Calculations on Ba4O3 (P-43m) with DFT-r2SCAN yield a formation enthalpy of -2.3 eV atom⁻¹.

Calculations on LaYO3 (P2_1/m) with DFT-HSE06 yield a computed minimum direct energy gap of 5.705 eV.

Calculations on KLiTlTaSe4 (I222) with DFT-HSE06 yield a computed E_g of 2.9 eV.

Calculations on cubic SrF2 (Fm-3m) with DFT-PBEsol yield a highest Γ-point phonon frequency of the simulation cell of 283.3 1/cm.

Calculations on AgGaPH (P3m1) with PET-MAD-S 1.6 (machine-learned potential) yield a min. optical phonon freq. at Γ (imag. as negative) of -73.67 1/cm.

With DFT-HSE06, we obtain for NaBeBi (P6_3/mmc) a min. optical phonon freq. at Γ (imag. as negative) of 36.58 1/cm.

Calculations on Al4SnSiTe2 (I-4) with DFT-PBEsol yield a Debye temperature derived from elastic moduli of 285.7 K.

Calculations on Y6Ge2Te3Se (C2) with DFT-PBEsol yield a N(E) within ~0.4 eV of E_F of 0.330 states/eV per atom, a highest Γ-point phonon frequency of the simulation cell of 212.4 1/cm and a mixing energy relative to Y3GeTe2 and Y3GeSe2 in the Immm structure of 10.56 meV per atom.